With rev-vdW-DF2, we obtain for subsurface interstitial P under the Al-terminated Al3Ta(110) surface (1.4 P atoms/nm², most stable site 2.15 to 5 Å deep) (remark: metastable, as a structure with a displaced host atom lies over 1 eV lower) a greatest distance moved by a host atom of 0.59 Å and a host strain energy E_strain of 3.20 eV.
With rev-vdW-DF2, we obtain for the reaction Ni(CO)2* → Ni(CO)* + CO* on Ni/Si-terminated NiSi(111) (remark: this method missed its lab check; no saddle was found on the path) a forward barrier on the proposed reaction coordinate, measured from the adsorbed reactant of 0.11 eV.
With ωB97M-V//ωB97X-D3(BJ), we obtain for the gas-phase dissociation SnHMe⁻ → SnH + CH3⁻ (remark: not checked against measurements) a dissociation energy at 0 K of 3.16 eV.
With DFT (r2SCAN), we obtain for an O atom (bonded to 2 In and 1 Zn; 3.28 Å from the defect) at an O vacancy (charge 0; the missing O was bonded to 2 In and 1 Ga; nearest metals Ga at 1.4 Å, In at 1.7 Å, In at 2.3 Å, Ga at 3.3 Å and Zn at 3.8 Å) in low-density non-crystalline InGaZnO4 (mass density 4.75 g/cm³) (remark: such values missed their lab check; a learned potential made the glass) a C_Q(¹⁷O) of 5.61 MHz and a quadrupolar asymmetry parameter η_Q of 0.41.
Calculations on the reaction Al(N(CH3)2)2* → Al(N(CH3)2)* + N(CH3)2* on Al/Rh-terminated RhAl(110) with harmonic transition-state theory on rev-vdW-DF2 (remark: this method missed its lab check on barriers) yield a log10 of the forward rate constant in s⁻¹ at 200 °C of 6.1, a log10 of the forward rate constant in s⁻¹ at 300 °C of 7.5, a log10 of the forward rate constant in s⁻¹ at 400 °C of 8.5 and a lg(k_rev/s⁻¹) at 300 °C, site-normalised, unit coverages of 9.7.
With HSE06 at r²SCAN's lattice, we obtain for a complex of interstitial H and an O vacancy defect in ordered Hf0.5Zr0.5O2 (space group Pc) (polar orthorhombic phase, alternating Hf and Zr (001) planes, +1 charge state, 3-fold coordinated O site, C1 symmetry) (remark: the H fills the vacancy; the structure may be metastable in r2SCAN) a shortest H–Hf bond length at the defect of 2.107 Å.
Calculations on the reaction Ru(cyclo[CH2CHCHCHCHCH])* → Ru* + cyclo[CH2CHCHCHCHCH]* on Ru/Si-terminated CsCl-type RuSi(110) with harmonic transition-state theory on r²SCAN+rVV10//rev-vdW-DF2 (remark: the same calculation in rev-vdW-DF2 missed its lab check on barriers; a much lower path may exist; DFT didn't follow the whole path) yield a log10 of the forward rate constant in s⁻¹ at 200 °C of -8.5, a log10 of the forward rate constant in s⁻¹ at 300 °C of -4.9, a log10 of the forward rate constant in s⁻¹ at 400 °C of -2.4 and a lg(k_rev/s⁻¹) at 300 °C, site-normalised, unit coverages of 5.3.
Calculations on an O atom (bonded to 2 Si at 1.63 to 1.67 Å with an angle of 135°; 2.4 Å from the defect's centre; 0.4 Å into the Si from the interface) at an O vacancy (charge 0; 1.4 Å into the amorphous SiO2 from the interface) in a stack of SiO2 on Si(001) with PBEsol ΔSCF on HSE06 geometries (remark: atoms' shifts narrowly missed their lab check; one small model of the interface) yield an O 1s core-level shift (CLS) referenced to the same atom in the defect-free cell of 0.06 eV, an O 1s binding-energy shift excluding final-state screening, vs. the same atom with no defect of 0.19 eV and an O 1s chemical shift due to final-state effects, relative to the same atom in the defect-free system of -0.13 eV.
With PBEsol ΔSCF on r²SCAN+rVV10 geometries, we obtain for a C atom (in C2H4; bonded to 2 H and C, and to Si of the surface; one of 2 alike) of reacted C2H4 (inserted into a surface Si-Si bond) on dimerized Si(100) (2×1) with a monolayer of Cl, one on each dimer atom (adsorbed at a surface density of 0.85 × 10¹⁴ per cm²) (remark: not checked against measurements; other products may be lower) a C 1s binding energy minus that of C bonded to 2 H and C in gaseous C2H4 of -1.41 eV.
With binary-encounter-Bethe (BEB) theory on Hartree-Fock orbitals with an ωB97M-V threshold, we obtain for gaseous ScCl3(NHMe2) (name: trichloro(dimethylamine)scandium) (remark: not checked against measurements; Hartree-Fock's electronic state may differ from DFT's) an electron-impact total ionization cross section (TICS) at 12 eV of 0.143 Å², an electron-impact total ionization cross section (TICS) at 15 eV of 2.31 Å², an electron-impact total ionization cross section (TICS) at 20 eV of 6.84 Å², an electron-impact total ionization cross section (TICS) at 30 eV of 13.2 Å², an electron-impact total ionization cross section (TICS) at 50 eV of 18.5 Å² and an electron-impact total ionization cross section (TICS) at 70 eV of 19.6 Å².
Calculations on cyclo[CH(O)CHCHCHCH]* → C5H5* + O* on the Ru(10-15) surface with RPBE//rev-vdW-DF2 (remark: not checked against measurements) yield a reaction energy relative to isolated adsorbed species, without coadsorbate interactions of -1.39 eV.
With DFT (r2SCAN), we obtain for Li_Rh at the (111) intrinsic stacking fault in metallic rhodium (space group Fm-3m) (remark: this method missed its lab check) a change in fault energy per 1% of sites, estimated for a dilute random solid solution of -15.9 mJ/m².
Calculations on H_i in a-In-Ga-Zn-O (In:Ga:Zn = 3:2:1) (174-atom supercell, sample 4, E_F at the CBM, referenced to ½H2) with HSE06 (relaxed in HSE06) (remark: a learned potential made the glass; the activation energy is too high, to judge by measurements) yield a formation energy of the most stable site plus percolation barrier for migration, charge +1 of 0.08 eV.
Calculations on a Ga atom (bonded to 4 O at 1.83 to 1.87 Å) in a-InGaZnO (In:Ga:Zn = 2:2:1) (pristine, quenched model 6) with HSE06 on r²SCAN geometries (remark: such values missed their lab check; a learned potential made the glass) yield a nuclear quadrupole coupling constant C_Q of ⁷¹Ga of 15.4 MHz.
Calculations on the gas-phase ion-pair process e⁻ + Ru(NH2)2 → Ru(NH2)⁺ + NH2⁻ + e⁻ with ωB97M-V//ωB97X-D3(BJ) (remark: not checked against measurements; a ground state's spin is unsure) yield a thermodynamic threshold energy at 0 K of 9.72 eV.
Calculations on the reaction Ni* + 2 Cl* + pyridine(g) → NiCl2(py)(g) (py = pyridine) at the added Ni atom (originally bonded to 4 Cl) on NiCl2(10-14) with a single NiCl2 unit added (1.44 nm^2 surface supercell) with RPBE//r²SCAN+rVV10 (remark: not checked against measurements; its electronic state is in doubt) yield a net reaction energy per atom removed of -0.65 eV.
With BEEF-vdW on rescaled rev-vdW-DF2 geometries, we obtain for Ti in place of one Rh atom 0.8 Å below the Si-terminated MnP-type RhSi(011) surface (axes b < a < c) (remark: the same calculation in rev-vdW-DF2 missed its lab check on pure metals) a Ti_Rh defect formation energy with chemical potentials from solid Ti and solid Rh of 1.17 eV and a seg. energy (ref. like site at depth 3.3 Å, negative favors this site) of 0.33 eV.
Calculations on Bi3PbIn4 (space group I4/mcm) (r2SCAN-optimized geometry) with PBEsol + Boltzmann transport with a constant mean free path (remark: not checked against measurements; without dispersion, so weakly bound layers or chains may lie too far apart) yield an orbital magnetoresistance with the field perpendicular to the current (three-axis average, field × mean free path = 100 T nm) of 9.0 %, an orbital magnetoresistance with the field perpendicular to the current (three-axis average, field × mean free path = 1000 T nm) of 150 %, an orbital contribution to the longitudinal magnetoresistance at Bλ = 100 T nm, averaged over x, y and z of 4.5 % and an orbital contribution to the longitudinal magnetoresistance at Bλ = 1000 T nm, averaged over x, y and z of 52 %.
Calculations on the process VCl2(g) + e⁻ → VCl(g) + Cl⁺(g) + 2e⁻ with B2GP-PLYP-D3(BJ)//ωB97X-D3(BJ) (remark: not checked against measurements) yield a thermodynamic threshold energy at 0 K of 17.68 eV.
Calculations on tetragonal (P42/nmc) HfO2 with Y on 9.38% of the cation sites and P on 9.38% of the cation sites (stress-free, one quasi-random Hf26Y3P3O64 cell) with DFT (PBEsol) (remark: the same calculation in r2SCAN+rVV10 missed its lab check; the tetragonal cell is distorted, and is tetragonal only on average; the cell is held, and may deform if free) yield an average clamped static dielectric constant of 45.1, a smallest principal component of the clamped static dielectric tensor of 27.4, a median principal value of the static relative permittivity tensor, constant strain of 33.2 and a maximum principal static dielectric constant, strain-clamped of 74.8.
With r²SCAN+rVV10, we obtain for polar orthorhombic (Pca21) HfO2 with Mg on 3.12% of the cation sites and compensating vacancies on 1.56% of the O sites (clamped to the polar phase's (111) plane at +1% biaxial strain, in its own lowest orientation, one quasi-random Hf31MgO63 cell) (remark: not checked against measurements) an energy above the polar Pca2_1 film of 0.0 meV per formula unit.
With rev-vdW-DF2, we obtain for the reaction Al(CH3)3* + MoCl4* → Al(CH3)3Cl* + MoCl3* on Mo(110) (remark: this method puts whole depositions too far uphill; a pose with a barely broken bond is lower) a reaction energy relative to isolated adsorbed species, without coadsorbate interactions of 1.43 eV.
With r²SCAN+rVV10, we obtain for HfBr4 adsorbed on silanol-terminated α-cristobalite SiO2(101), 4.9 single (non-geminal) silanols per nm² (molecular adsorption, coverage 0.61 nm⁻²) a minimum Hf-O distance between adsorbate Hf and surface O of 2.26 Å, a shortest H···Br hydrogen-bond distance (surface O-H donor) of 2.27 Å and a largest-magnitude change in Br-Hf bond length on adsorption (signed) of 0.141 Å.
Calculations on Li2AgAl (space group F-43m) with r²SCAN + spin-orbit coupling (remark: not checked against measurements) yield a ρλ at constant λ of 8.91 ×10⁻¹⁶ Ω m².